First-principles data

| Crystal | Symmetry | Method | Result |
|---|---|---|---|
| trirutile Cr2WO6 | - | PBEsol+U, of the electrons alone, at long wavelengths | refractive index anisotropy (Δn) 0.127; n 2.626 |
| Rb12Ag3O5 | P-3m1 | r2SCAN+rVV10 | mass per unit volume 4.46 g/cm^3; crystal binding energy relative to isolated atoms 2.48 eV per atom; DOS at the Fermi level 0.109 per eV per atom |